crystal & space group & functional & result \\
\hline
FeV$_{3}$Hf$_{2}$C$_{2}$ & P4mm, no. 99 & r2SCAN & E$_{form}$ -0.5 eV atom⁻¹ \\
Cr$_{5}$O$_{12}$ & R-3c, no. 167 & HSE06 & net spin moment 0.0 μ_B/atom \\
WAl$_{2}$O$_{6}$ & P4$_{2}$/mnm, no. 136 & the RPA on formation and cohesion (on r²SCAN's orbitals) & E$_{coh}$ (RPA) 6.12 eV atom⁻¹; RPA formation energy -2.83 eV atom⁻¹ \\
Ba2GaO3 & P-31m & r2SCAN & cell volume per atom 19 Å³/atom \\
Ni2O & Imma & r²SCAN+U & net spin moment 0.7 μ_B/atom \\
Co$_{9}$Si & Imma, no. 74 & r2SCAN & E$_{form}$ 0.0 eV atom⁻¹ \\
Mn$_{2}$BaGe$_{4}$As$_{3}$ & Amm2, no. 38 & LDA & stabilisation energy of non-collinear magnetic order with respect to the lowest-energy collinear order 0.0 meV per magnetic atom; noncollinear stabilization energy with the crystal structure held fixed 0.0 meV per magnetic atom; E(lowest coplanar or collinear) − E(noncoplanar) 0.0 meV per magnetic atom; E(trial's own order) − E(lowest order found, collinear or not) 0.0 meV per magnetic atom; net magnetic moment per magnetic atom with unconstrained spin directions 0.00 μ_B; magnetization allowing for noncollinear spins 0.00 T \\
CoTeO$_{4}$ & P2$_{1}$/c, no. 14 & r²SCAN+U & G-modulus 89 GPa; Young's modulus (Y) 226 GPa \\